intermetallic Pt4ZnIn2Ga (Fmm2) / PBEsol (remark: doubtful: the cell and its end members may not have kept one structure) / energy of mixing from Pt4Zn3Ga and Pt4In3Ga in the I4/mmm structure 32.4 meV/atom